Calculations on RbMg4Bi3 in P4/mmm with DFT-LDA yield an electron effective mass of 0.31 electron masses.